DFT results

DFT-r2SCAN gives bismuth on the arsenic site (Bi$_{As}$) in CuAu-ordered GaAlAs$_2$ (P-4m2) (chemically ordered alloy) a Bader charge of the Bi atom (defect charge 0) of -1.08 e.

r2SCAN+rVV10 predicts that bismuth on the molybdenum site (Bi$_{Mo}$) in 2H-MoS$_2$ (P6$_3$/mmc) has a Bader charge of the Bi atom (defect charge +1) of 1.31 e, a Bader charge of the Bi atom (defect charge 0) of 1.31 e, a Bader charge of the Bi atom (defect charge -2) of 1.25 e and a Bader charge of the Bi atom (defect charge -3) of 1.22 e.

DFT-r2SCAN gives Bi on Zn's site in Zn2SnO4 (P4122) (on the 4c site with 4 O neighbours at a mean 1.99 Å) a Bader charge of the Bi atom (defect charge +3) of 2.31 e, a Bader charge of the Bi atom (defect charge +2) of 2.14 e and a Bader charge of the Bi atom (defect charge +1) of 1.98 e.

DFT-r2SCAN predicts that bismuth on the silicon site (Bi$_{Si}$) in zinc blende GeSi has a Bader charge of the Bi atom (defect charge +1) of 0.05 e.

DFT-r2SCAN gives Bi on Zr's site in ZrSiO4 (I41/amd) a Bader charge of the Bi atom (defect charge +1) of 2.77 e, a Bader charge of the Bi atom (defect charge 0) of 2.43 e and a Bader charge of the Bi atom (defect charge -1) of 2.16 e.